compound  method  remark  result
largely disordered PtTl/amorphous hafnium oxide, with 2 O/nm² at the interface  DFT-r2SCAN  a learned potential made the glass; this method failed its lab check  effective workfunction Φ_eff 5.230 eV
largely disordered Al₃Ca/amorphous hafnium oxide  DFT-r2SCAN  a learned potential made the glass; this method failed its lab check  effective workfunction Φ_eff 3.374 eV
tin/amorphous alumina  DFT-r2SCAN  a learned potential made the glass; this method failed a lab check: effective work function on HfO₂  effective workfunction Φ_eff 4.240 eV
BaCr/amorphous zirconia  DFT-r2SCAN  a learned potential made the glass; this method failed a lab check: effective work function on HfO₂  effective workfunction Φ_eff 3.565 eV
crystalline NbAlN₂/amorphous alumina, with 4.5 O/nm² at the interface  DFT-r2SCAN  a learned potential made the glass; this method failed its lab check  effective workfunction Φ_eff 4.581 eV
largely disordered Ni₃Hf/amorphous hafnium oxide  DFT-r2SCAN  a learned potential made the glass; this method failed its lab check  effective workfunction Φ_eff 3.778 eV
Zn on amorphous HfSiO4  DFT-r2SCAN  a learned potential made the glass; this method failed a lab check: effective work function on HfO₂  effective workfunction Φ_eff 4.067 eV
largely disordered AlCa/amorphous alumina, with 4.5 O/nm² at the interface  DFT-r2SCAN  a learned potential made the glass; this method failed its lab check  effective workfunction Φ_eff 2.975 eV
crystalline NbWC₂/amorphous hafnium silicate  DFT-r2SCAN  a learned potential made the glass; this method failed its lab check  effective workfunction Φ_eff 4.425 eV
crystalline Nb₃Ag/amorphous hafnium oxide, with 4.5 O/nm² at the interface  DFT-r2SCAN  a learned potential made the glass; this method failed its lab check  effective workfunction Φ_eff 4.040 eV
crystalline TaAlN₂/amorphous zirconia, with 4.5 O/nm² at the interface  DFT-r2SCAN  a learned potential made the glass; this method failed its lab check  effective workfunction Φ_eff 3.670 eV
Pt3Be on amorphous Al2O3  DFT-r2SCAN  a learned potential made the glass; this method failed a lab check: effective work function on HfO₂  effective workfunction Φ_eff 5.212 eV
largely disordered PbPd/amorphous hafnium silicate, with 4.5 O/nm² at the interface  DFT-r2SCAN  a learned potential made the glass; this method failed its lab check  effective workfunction Φ_eff 5.116 eV
crystalline WAlN2 on amorphous ZrO2 with 4.5 O/nm² between them  DFT-r2SCAN  a learned potential made the glass; this method failed its lab check  effective workfunction Φ_eff 3.955 eV
CaPd/amorphous alumina  DFT-r2SCAN  a learned potential made the glass; this method failed a lab check: effective work function on HfO₂  effective workfunction Φ_eff 3.330 eV
crystalline Cr₃Hf/amorphous alumina  DFT-r2SCAN  a learned potential made the glass; this method failed its lab check  effective workfunction Φ_eff 3.630 eV
crystalline Nb₃ZrN₄/amorphous hafnium oxide, with 7 O/nm² at the interface  DFT-r2SCAN  a learned potential made the glass; this method failed its lab check  effective workfunction Φ_eff 4.870 eV
Be₃Ir/amorphous silica  DFT-r2SCAN  a learned potential made the glass  effective workfunction Φ_eff 3.742 eV; Φm of the separated electrode 4.030 eV
NiSb on amorphous Al2O3  DFT-r2SCAN  a learned potential made the glass; this method failed a lab check: effective work function on HfO₂  effective workfunction Φ_eff 4.719 eV
crystalline niobium/amorphous hafnium oxide, with 7 O/nm² at the interface  DFT-r2SCAN  a learned potential made the glass; this method failed its lab check  effective workfunction Φ_eff 4.160 eV
crystalline tantalum/amorphous hafnium oxide, with 2 O/nm² at the interface  DFT-r2SCAN  a learned potential made the glass; this method failed its lab check  effective workfunction Φ_eff 3.830 eV
largely disordered Hf₃Ir/amorphous hafnium silicate, with 7 O/nm² at the interface  DFT-r2SCAN  a learned potential made the glass; this method failed its lab check  effective workfunction Φ_eff 3.770 eV
largely disordered PtY/amorphous alumina, with 2 O/nm² at the interface  DFT-r2SCAN  a learned potential made the glass; this method failed its lab check  effective workfunction Φ_eff 3.229 eV
crystalline W₃Zr/amorphous alumina, with 2 O/nm² at the interface  DFT-r2SCAN  a learned potential made the glass; this method failed its lab check  effective workfunction Φ_eff 4.049 eV